amorphous SiO2 with 4.1 F per nm², etch step (*O)2SiF2 + Cl(g) → (*O)SiClF2 + *O• (Cl• breaking the Si-O back bond, from the Si side; once the site has reacted with 1 HF), at a site where one Si atom starts bonded to F at 1.56, F at 1.57, O at 1.60, O at 1.60 Å, 1.45 nm² cell by ωB97M-V//r2SCAN+rVV10 with a CCSD(T) cluster correction (remark: this method missed its lab check on barriers; one patch of a glass that a learned potential made; one site of one small amorphous model; semilocal DFT tends to lower or remove radicals' barriers; the surface is metastable, as it has a lower form; without the halogen atom's spin-orbit coupling) => energy of the TS referenced to the separated reactants 1.51 eV